Simulation summary

rev-vdW-DF2 gives the CH2CCHC/Ru(10-15) adsorption system a shortest C–Ru bond length between adsorbate and surface of 1.99 Å, a max. C-C bond length (adsorbate) of 1.44 Å and a longest C-H bond length in the adsorbate of 1.10 Å. rev-vdW-DF2 predicts that acetylacetone (enol) adsorbed on bare RuAl(110) (coverage 1.00 per nm², intact) has a shortest bond from adsorbate C to surface Ru of 2.17 Å.